PtSc2N2 in I4/mmm, tetragonal was studied in r2SCAN meta-GGA, where its formation enthalpy equals -1.71 eV/atom.